Compound & Case & Functional & Remark & Net Mo growth per cycle (400 °C) [atoms/nm²] \\
\hline
Mo thermal ALD on Mo(110) with Mo(CO)₆ as the precursor and CH₃CH₂OH as the co-reactant & doses: 10 Pa for 2 s then 100 Pa for 10 s, with 5 s purges & a mean-field microkinetic model on optB88-vdW//rev-vdW-DF2 (worse than guessing on published processes) & this model missed its lab check; the model has no sink for the precursor's carbon, so any that stays limits growth; saturation is unsure, as dense layers rebuild the surface; unlimited, CVD-like growth from an endless supply of gas, with solid C favoured; not yet steady & 180 \\